## dissociation of Ta(NH3)F5* into Ta(NH2)F5* and H* on N-terminated ε-TaN(10-11)
harmonic transition-state theory on rev-vdW-DF2 results
remark: this method missed its lab check on barriers; the barrier may be far too high, as the path may not begin at the reactant's lowest pose
log10 of the forward rate constant in s⁻¹ at 200 °C: -2.7
log10 of the forward rate constant in s⁻¹ at 300 °C: 0.0
log10 of the forward rate constant in s⁻¹ at 400 °C: 2.0

## reaction IrF* → Ir* + F* on Ir(111) precovered with 3.9 CO per nm², 1.03 nm² of surface per periodic cell
harmonic transition-state theory on optB88-vdW//rev-vdW-DF2 results
remark: the same calculation in rev-vdW-DF2 missed its lab check on clean surfaces' barriers
log10 of the forward rate constant in s⁻¹ at 200 °C: -1.3
log10 of the forward rate constant in s⁻¹ at 300 °C: 1.2
log10 of the forward rate constant in s⁻¹ at 400 °C: 3.0